Simulation summary

When a surface O atom (bonded to 5 Al; 2.2 Å below the adsorbate-free surface's top heavy atom; one of 2 alike) beside reacted AlHMe2 (split into CH3Al (on O), H (on Al) and CH3 (on Al)) on bare α-Al2O3(0001) (coverage 0.73 per nm²) is calculated with PBEsol ΔSCF on r2SCAN+rVV10 geometries (remark: its lab check passed, but had no case like this; other products may be lower), the core-level O 1s binding energy (from the vacuum level of the adsorbate-free surface, calibrated to one measured line) is 535.84 eV and the core-level O 1s binding-energy shift (relative to the substrate's own line) is 0.37 eV.
When the aqueous equilibrium [Ni(H2O)6]²⁺ + P2O7⁴⁻ ⇌ [Ni(P2O7)(H2O)4]²⁻ + 2 H2O (ligand, in any protonation state: pyrophosphate) is calculated with r2SCAN-D4/SMD//B3LYP-D4 with no outer waters (remark: the same calculation in ωB97M-V/SMD missed its lab check; the method's mean absolute error on like measurements is 8.8 log units), the log10 of the binding constant at 25 °C is 30.6.
We ran B2GP-PLYP-D3(BJ)//ωB97X-D3(BJ) on dissociative electron attachment to gas-phase SiClBr2 yielding SiClBr⁻ + Br (remark: not checked against measurements) and found that its thermochemical threshold energy at 0 K is 0.88 eV.
When a Si dangling bond (backed by two Si and one O) near the interface of SiO2 on Si0.75Ge0.25(001) strained to Si (0.7 Å into the Si0.75Ge0.25 from interface 2, total charge 0, reaction: Si-H + H′2 → Si-H′ + HH′) is calculated with RPBE + transition-state theory with a kT/h prefactor (remark: one path at one site in one model; the same calculation in HSE06 missed its lab check), the log10 of the zero-point-corrected forward rate per second (at 125 °C) is -3.1 and the log10 of the zero-point-corrected forward rate per second (at 400 °C) is 3.7.